DFT results

When the initial uptake of tetrakis(dimethylamido)molybdenum after the inhibitor (dimethylamino)trimethylsilane (100 Pa; a full layer wherever it stays) on uncovered TiN(100) compared with amorphous Al2O3 having an OH density of 7.2 nm⁻² (precursor at 10 Pa) is calculated with transition-state theory on optB88-vdW//r²SCAN+rVV10 (no better than guessing on published processes) (remark: r2SCAN+rVV10 missed its lab check on sticking probabilities; first steps on ideal surfaces, not a film's selectivity; one patch of a glass that a learned potential made; the slab has a lower form; this approach missed its lab check on selectivity), the log10 of the uptake rate on TiN(100) over that on Al2O3 at 150 °C is 27.3.